Computed values

## triclinic K3ZnF6 (space group P-1, triclinic)
hybrid DFT (HSE06) results
cell volume per atom: 16.8 Å3/atom

## monoclinic Nb2SO3 (space group Pm, monoclinic)
r2SCAN+D3(BJ) results
cell volume per atom: 14.9 Å3/atom